First-principles data

[r2SCAN] ordered cubic perovskite lead indium niobate: mean electron mass = 0.29 electron masses
[SCAN+rVV10] CuCN (copper(I) cyanide) (P6mm), under biaxial strain of +2.4% in the (11-20) plane, other dimensions fixed (remark: doubtful): mean electron mass = 0.33 electron masses
[SCAN] GeTiO3 (P4mm), under an applied pressure of 4 GPa (remark: doubtful): mean electron mass = 1.14 electron masses
[r2SCAN] CdCaAs (C2/m): mean electron mass = 0.29 electron masses
[SCAN+rVV10] SnLi2GeS4 (Cm): mean electron mass = 0.42 electron masses
[r²SCAN+D3(BJ)] Pt2TiS2Se4 (Cm): mean electron mass = 0.54 electron masses
[HSE06] chalcopyrite magnesium germanium arsenide: mean electron mass = 0.10 electron masses
[vdW-DF-cx] TaPb2ScO6 (P4/mmm) (remark: doubtful): mean electron mass = 0.44 electron masses
[PBEsol] trirutile zinc tantalate: mean electron mass = 0.91 electron masses
[TPSS] Sr2MoO5 (I4mm): mean electron mass = 6.50 electron masses
[HSE06] alpha-TeO2 (P41212): mean electron mass = 0.94 electron masses
[r2SCAN] CoCa2TeO6 (P21/c), FM (remark: doubtful): mean electron mass = 4.33 electron masses
[PBEsol] Pb2HfSrO6 (F-43m): mean electron mass = 0.36 electron masses
[r2SCAN] Al3B2P5 (I-4m2), fixed Al3B2As5 cell: mean electron mass = 0.37 electron masses
[PBEsol] Zn3Sr2BaO6 (C2): mean electron mass = 0.36 electron masses
[r2SCAN] La2Ba2O5 (P21/c), -0.75% isotropic strain within the (001) plane (remark: doubtful): mean electron mass = 1.80 electron masses